cubic Sc3ZnO (Pm-3m, no. 221)
functional: PBEsol, harmonic
PBEsol frequency of the lowest zone-center optical mode (imaginary given as negative): 143 cm^-1
highest Γ-point phonon frequency without LO-TO splitting (PBEsol): 516 cm^-1
min ω_ph(q) over cell-doubling q (PBEsol, < 0 if imaginary): 18 cm^-1
most negative phonon frequency (PBEsol, 0 if no imaginary modes): 0 cm^-1
maximum lattice vibrational frequency at the PBEsol level: 516 cm^-1
⟨ω_ph⟩ from PBEsol: 243 cm^-1

LaScO3 (Imma)
functional: PBEsol, harmonic
PBEsol frequency of the lowest zone-center optical mode (imaginary given as negative): 65 cm^-1
highest Γ-point phonon frequency without LO-TO splitting (PBEsol): 685 cm^-1
min ω_ph(q) over cell-doubling q (PBEsol, < 0 if imaginary): -84 cm^-1
most negative phonon frequency (PBEsol, 0 if no imaginary modes): -84 cm^-1
maximum lattice vibrational frequency at the PBEsol level: 686 cm^-1

orthorhombic BaLuPt2 (Pmmn, no. 59)
functional: PBEsol, harmonic
PBEsol frequency of the lowest zone-center optical mode (imaginary given as negative): 32 cm^-1
highest Γ-point phonon frequency without LO-TO splitting (PBEsol): 138 cm^-1
min ω_ph(q) over cell-doubling q (PBEsol, < 0 if imaginary): 14 cm^-1
most negative phonon frequency (PBEsol, 0 if no imaginary modes): 0 cm^-1
maximum lattice vibrational frequency at the PBEsol level: 144 cm^-1
⟨ω_ph⟩ from PBEsol: 86 cm^-1

hexagonal PaIr3B2 (P6/mmm, no. 191)
functional: PBEsol, harmonic
PBEsol frequency of the lowest zone-center optical mode (imaginary given as negative): 79 cm^-1
highest Γ-point phonon frequency without LO-TO splitting (PBEsol): 659 cm^-1
min ω_ph(q) over cell-doubling q (PBEsol, < 0 if imaginary): -80 cm^-1
most negative phonon frequency (PBEsol, 0 if no imaginary modes): -80 cm^-1
maximum lattice vibrational frequency at the PBEsol level: 751 cm^-1

CrB-type ScSi (Cmcm)
functional: PBEsol, harmonic
PBEsol frequency of the lowest zone-center optical mode (imaginary given as negative): 190 cm^-1
highest Γ-point phonon frequency without LO-TO splitting (PBEsol): 399 cm^-1
min ω_ph(q) over cell-doubling q (PBEsol, < 0 if imaginary): 92 cm^-1
most negative phonon frequency (PBEsol, 0 if no imaginary modes): 0 cm^-1
maximum lattice vibrational frequency at the PBEsol level: 405 cm^-1
⟨ω_ph⟩ from PBEsol: 257 cm^-1